rev-vdW-DF2 run on H-passivated Ge(100)-2×1 surface made up of H–Ge–Ge–H dimers, band of the antisymmetric C-H stretch of CH3 bonded to N (the lower in wavenumber of 2 such; 9 modes per cell) at the reacting site after the step Ge-H* + Hf(NMe2)4 → Ge-Hf(NMe2)3* + HNMe2, in-plane cell area of 1.3 nm² (remark: not checked against measurements; the product may have lower forms) finished: IIR per cell (E ⊥ surface) = 100 km/mol
r²SCAN+rVV10 run on O/Ru(0001) at θ = 1/4 ML, hcp hollow sites, (2×2), band of the antisymmetric C-H stretch of CH3 bonded to O (2 modes per cell) at the reacting site after the step MeOH → OMe* + H* (MeOH dissociates at a bond to H), in-plane cell area of 1.0 nm² (remark: not checked against measurements; the product may have lower forms) finished: IIR per cell (E ⊥ surface) = 0.0 km/mol
HSE06-D3(BJ) run on (101) facet of SiO₂ (α-cristobalite) terminated by NH₂ at an areal density of 4.9 nm⁻², band of the rock of NH2 bonded to Si (mixed with the motion of the slab's own bonds; Si-N stretch of NH2 bonded to Si; 4 modes per cell) at the reacting site after the step N-H* + HfCl4 → N-HfCl3* + HCl, in-plane cell area of 1.6 nm² (remark: not checked against measurements; one of several forms of this termination; the product may have lower forms) finished: IIR per cell (E ⊥ surface) = 100 km/mol
rev-vdW-DF2 run on β-Si₃N₄(0001) covered with NH₂ (6.0 nm⁻²) and NH (6.0 nm⁻²), band of the Si-N stretch of NH2 bonded to Si (mixed with the motion of the slab's own bonds; the lower in wavenumber of 2 such; one mode per cell) at the reacting site after the step Ru(dmbd)(CO)3 → Ru(dmbd)(CO)2* + CO (dmbd = 2,3-dimethylbutadiene), in-plane cell area of 1.5 nm² (remark: not checked against measurements; the product may have lower forms) finished: IIR per cell (E ⊥ surface) = 17 km/mol
GGA-PBEsol run on clean Si(001)-2×1, band of the scissor of SiH2 bonded to Cl and Ge (one mode per cell) at the reacting site after the step SiH3Cl(g) → SiH2Cl* + H* (at the two atoms of one dimer (bare Si and bare Ge)), 2.4 nm² cell (remark: not checked against measurements; the product may have lower forms) finished: IIR per cell (E ⊥ surface) = 27 km/mol
r²SCAN+rVV10 run on ZnS(110) (B3 structure) with a partially dissociated H₂S layer (1:1 with surface Zn, one-third present as SH + H), band of the bend of SH bonded to Hf and Zn (the 4th highest in wavenumber of 4 such; one mode per cell) at the reacting site after the step S-H* + HfCl4 → S-HfCl3* + HCl, in-plane cell area of 1.2 nm² (remark: not checked against measurements; the product may have lower forms; less sure, as it couples to atoms that were held) finished: IIR per cell (E ⊥ surface) = 1.0 km/mol
r²SCAN+rVV10 run on hydroxylated (1̄11) face of monoclinic-phase HfO₂ with singly coordinated OH at 2.3 nm⁻² and bridging OH at 2.3 nm⁻², band of the Hf-N stretch of NH bonded to C and Hf (mixed with the skeletal bend at CH bonded to two C; bend of NH bonded to C and Hf; the higher in wavenumber of 2 such; one mode per cell) at the reacting site after the step OH* + aniline → NHPh* + H2O, in-plane cell area of 1.3 nm² (remark: not checked against measurements; the product may have lower forms) finished: IIR per cell (E ⊥ surface) = 0.0 km/mol
GGA-PBEsol run on amorphous InGaZnO4 with 6.9 OH per nm², band of the Al-O stretch of OH bonded to Al and In (one mode per cell) at the reacting site before the step O-AlCl2* + H2O → O-AlCl(OH)* + HCl (earlier: AlCl3 monomer binds at O-H and loses Cl as HCl), 1.2 nm² cell (remark: not checked against measurements; one small patch, and a learned potential made the glass; rough, from few k-points) finished: infrared band strength per cell, summed over the two in-plane axes = 160 km/mol
GGA-PBEsol run on AlN(10-10), with one OH on each top Al and one H on each top N, band of the bend of OH bonded to Al (mixed with the Al-O stretch of OH bonded to Al; one mode per cell) at the reacting site after the step O-H* + Hf(NMe2)4 → O-Hf(NMe2)3* + HNMe2, 0.9 nm² cell (remark: not checked against measurements; the product may have lower forms; rough, from few k-points) finished: infrared band strength per cell, summed over the two in-plane axes = 94 km/mol